Simulation summary

r2SCAN gives InFeMn (Pnma, no. 62) (remark: without LO-TO splitting) an ω_max(Γ) of 239 cm-1. PBEsol predicts that HgK2SiSe4 (I-42m, no. 121) has a c13 of 10.05 GPa, a c33 of 71.65 GPa, a c44 of 7.26 GPa, a Poisson's ratio (Voigt–Reuss–Hill average) of 0.296, a longitudinal wave speed cL in a polycrystal of 2.831 km/s and a polycrystalline shear wave velocity of 1.524 km/s. LDA predicts that NiCoTa (Cmcm, no. 63) has a density of electronic states g(E) within roughly 0.2 eV on either side of the Fermi level of 0.744 states/eV per atom. MACE-MPA-0 (machine-learned potential) predicts that TiTa2O6 (Cm, no. 8) has a compression modulus of 209 GPa. r2SCAN predicts that TaNbMn2Ni4 (P4/mmm) (+1% uniaxial strain along [001], other dimensions held) has a net magnetic moment μ of 0.71 Bohr magnetons per atom. HSE06+D3 predicts that C2H6Se6 (P2_1/c, no. 14) (-0.5% uniaxial strain along [010]) has an atomic volume of 20.6 A^3/atom. HSE06+D3 gives C3H9ClSn (P2_1/m, no. 11) an a-axis length of 6.251 angstrom, a cell length b of 7.868 angstrom, a cell parameter along the c axis of 6.893 angstrom, a crystal density of 1.952 g/cm^3, a ⟨dNN⟩ of 1.258 angstrom and a β angle of the conventional unit cell of 90.57 deg. rev-vdW-DF2 gives Al2GaPAs2 (Imm2) (+4.5% shear strain between [100] and [001]) (remark: doubtful) an electron effective mass of 0.11 m0. rVV10 gives C28H22O2S4 (P2_1/c, no. 14) (at 1.5 GPa) a minimum optical phonon frequency ω_min at the Γ point (imaginary modes negative) of 16.06 cm-1. PBEsol gives TaLaMg2O6 (R-3, no. 148) an atomic volume of 12.8 A^3/atom. OFR2 gives ZrVCN (P4mm, no. 99) (on the lattice of TiZrCN) a reflectivity at 589 nm of 42.64 %, an index of refraction at 589 nm of 2.916, an optical extinction coefficient at a wavelength of 589 nm of 2.236, an index of refraction at 193 nm of 2.045 and an optical extinction coefficient at a wavelength of 193 nm of 1.983. PBEsol predicts that BiLiSi2O6 (R3, no. 146) has an atomic volume of 9.1 A^3/atom.